Zr at the coincidence interface of Mo(001) with TiN(001), one solute atom per 0.79 nm², matched at 8:9 surface cells, rotated by 45°, TiN strained by -0.7% and -0.7% by DFT-r2SCAN (remark: not checked against measurements; an idealized interface, with no sites tried inside the TiN) → segregation energy from a substitutional site in bulk Mo (negative if bound) (most stable site) -1.54 eV
Si at the coincidence boundary between Mo (110) and Ti (0001), substituting on the most open Mo site, one solute atom per 1.05 nm², matched at 15:14 surface cells, rotated by 0.4°, Ti strained by 1.4% and -0.6% by DFT-r2SCAN (remark: not checked against measurements; an idealized interface, with no sites tried inside the Ti; the partner has distorted) → segregation energy from a substitutional site in bulk Mo (negative if bound) -0.26 eV
Al solute at the Σ13 (431)/[-111] symmetrical tilt grain boundary of bcc Mo, area per solute atom of 1.01 nm² by DFT-r2SCAN (remark: this method missed its lab check) → segregation energy from a substitutional site in bulk Mo (negative if bound) (most stable site) -0.15 eV
Ti at the Mo(110)/TaN(0001) coincidence interface with Ta-terminated WC-type TaN, solute coverage 1 atom per 1.05 nm², 15:14 coincidence cell, 0.4° rotation, TaN strained 1.4% and -0.7% by RPBE (remark: not checked against measurements; an idealized interface, with no sites tried inside the TaN) → segregation energy from a substitutional site in bulk Mo (negative if bound) (most stable site) 0.12 eV
Re at the Mo/β-Si₃N₄ coincidence phase boundary, (110) plane of Mo against (0001) plane of β-Si₃N₄, solute in place of Mo, 3.1 Å away from the interface plane, areal density one solute per 1.05 nm², 15:2 cell matching, rotation angle 19.5°, Si₃N₄ in-plane strains of 3.6% and 1.5% by DFT-r2SCAN (remark: not checked against measurements; an idealized interface, with no sites tried inside the Si3N4) → segregation energy from a substitutional site in bulk Mo (negative if bound) -0.09 eV
Ti at the Mo/SiO₂ coincidence phase boundary, (110) plane of Mo against the O-terminated (0001) plane of α-quartz SiO₂, solute coverage 1 atom per 1.19 nm², 17:6 coincidence cell, 4.7° rotation, SiO₂ strained -0.9% and -4.3% by DFT-PBEsol (remark: not checked against measurements; an idealized interface, with no sites tried inside the SiO2; the partner has distorted) → segregation energy from a substitutional site in bulk Mo (negative if bound) (most stable site) -0.88 eV